DFT results

1. CaCo₂Si₂ (calcium cobalt silicide) in I4/mmm, tetragonal: GGA-PBEsol volume per atom 14.5 Å³ per atom
2. Ta-W-Ti compound Ta₂W₃Ti₂ in R3̄m, rhombohedral: EAM (force field) volume per atom 16.9 Å³ per atom